Simulation summary

| compound | space group | theory | result |
|---|---|---|---|
| monoclinic TiCl3 | C2/c, monoclinic | r²SCAN+U+rVV10 | bulk over shear modulus 1.66; longitudinal sound speed 3.52 km/s; transverse sound speed 2.03 km/s; mean sound speed 2.26 km/s; Debye temperature 233 K; minimum lattice thermal conductivity 0.51 W/(m K) |
| tetragonal Ca2Pt7ZnP3 | I-4m2, tetragonal | r2SCAN meta-GGA | computed band gap 0.0 eV |
| orthorhombic Ca2Au3Sn | Pmm2, orthorhombic | r2SCAN meta-GGA | states at Fermi level with spin-orbit coupling 0.40 per eV per atom |
| C14H16O3S | P-1 | r²SCAN+rVV10 | distance to the next valence band 0.00 eV |
| tetragonal TiTaNiPt | P4mm, tetragonal | r2SCAN meta-GGA | interband ε2 (0.5 eV) 51; interband ε2 (0.75 eV) 58; interband ε2 (1 eV) 44; interband ε2 (1.25 eV) 27; interband ε2 (1.5 eV) 25; interband ε2 (2 eV) 25 |
| rhombohedral K2SiTe3O12 | R-3m, rhombohedral | r²SCAN+SOC | r2SCAN gap with the coupling 1.83 eV |
| tetragonal Cu2Ag5 | I4/mmm, tetragonal | r2SCAN meta-GGA | bulk modulus 114 GPa |
| monoclinic CaB3O4(OH)3·H2O | P2_1/c, monoclinic | r2SCAN meta-GGA | formation energy -2.1 eV/atom |
| tetragonal Nb2RuIr | P4/mmm, tetragonal | r2SCAN meta-GGA | mean Bader charge (Nb) 1.18 e; mean Bader charge (Ru) -0.84 e; mean Bader charge (Ir) -1.53 e |
| tetragonal CaCu4Sn2 | I4/mcm, tetragonal | r2SCAN meta-GGA | colour CIELAB (L*) 78; colour CIELAB (a*) 0.00; colour CIELAB (b*) -1; colour CIELAB (C*) 1 |
| orthorhombic Hf6Co5Cu | Immm, orthorhombic | r²SCAN+SOC | orbital moments (spins along a, Cu) 0.010 μB; orbital moments (spins along c, Cu) 0.012 μB |
| orthorhombic RbPbSb | Pnma, orthorhombic | r²SCAN+rVV10 | volume 38 Å³/atom |
| W2P3 | C2/m | r2SCAN meta-GGA | states at Fermi level with spin-orbit coupling 0.32 per eV per atom; cohesive energy with spin-orbit coupling 5.45 eV/atom |
| CaLa2MnO6 | R-3 | r²SCAN+U | distance to the next valence band of its spin 0.00 eV |
| monoclinic SnGe2F6 | C2/c, monoclinic | r²SCAN+rVV10 shifted to the HSE06 gap | onset of direct absorption at 1 per μm 4.98 eV; computed onset above band gap 0.38 eV; onset of direct absorption at 10 per μm 5.34 eV; direct absorption at 589 nm 0.00 per μm; efficiency of an ideal solar cell 0.5 μm thick by direct absorption 0.0 % |
| cubic Cs3Eu4Cl12 | Im-3, cubic | r²SCAN+rVV10 | formation energy -2.6 eV/atom |